Computed values

SrTiO3 (perovskite, 4 f.u.) with 1 Mg-for-Ti and 2 Nb-for-Ti substitutions, minimum-energy configuration among those examined, symmetry P1, at zero applied stress | r2SCAN+rVV10 (remark: not checked against measurements) | ECoN(Nb): 5.8 | maximum atomic displacement of Nb relative to its ideal position: 0.10 angstrom | mean bond distance around Ti: 1.952 angstrom | shortest nearest-neighbour bond length at Ti sites: 1.892 angstrom | ECoN(Ti): 5.8 | maximum atomic displacement of Ti relative to its ideal position: 0.11 angstrom
polar orthorhombic (Pca21) HfO2 with Nb on 6.25% of the cation sites and N on 3.12% of the anion sites, stress-free, one quasi-random Hf30Nb2O62N2 cell | r2SCAN+rVV10 | ECN of Nb: 6.2 | mean bond length around Nb: 2.053 angstrom | ECN of Hf: 6.8 | mean bond length around Hf: 2.132 angstrom | ECN of O: 3.4 | mean bond length around O: 2.127 angstrom
ZrO2, tetragonal, S.G. P42/nmc, cation sites 3.12% Ba and 6.25% Nb, zero external stress, random alloy modelled by one Zr29Nb2BaO64 SQS | r2SCAN+rVV10 (remark: the tetragonal cell is distorted, and is tetragonal only on average) | ECN of Nb: 4.7 | mean bond length around Nb: 1.941 angstrom | ECN of Zr: 6.6 | mean bond length around Zr: 2.152 angstrom | ECN of Ba: 7.9 | mean bond length around Ba: 2.524 angstrom
perovskite SrTiO3 with 1 Ga for Ti and 1 Nb for Ti in 4 formula units, lowest arrangement found, stress-free, space group P4 | r2SCAN+rVV10 (remark: not checked against measurements) | ECoN(Nb): 6 | maximum atomic displacement of Nb relative to its ideal position: 0.01 angstrom | mean bond distance around Ga: 1.975 angstrom | shortest nearest-neighbour bond length at Ga sites: 1.966 angstrom | ECoN(Ga): 6 | maximum atomic displacement of Ga relative to its ideal position: 0.00 angstrom
HfO2, tetragonal, S.G. P42/nmc, cation sites 3.12% Ca and 6.25% Nb, zero external stress, random alloy modelled by one Hf29Nb2CaO64 SQS | r2SCAN+rVV10 (remark: the tetragonal cell is distorted, and is tetragonal only on average) | ECN of Nb: 5.4 | mean bond length around Nb: 1.967 angstrom | ECN of Hf: 6.8 | mean bond length around Hf: 2.139 angstrom | ECN of Ca: 7.9 | mean bond length around Ca: 2.356 angstrom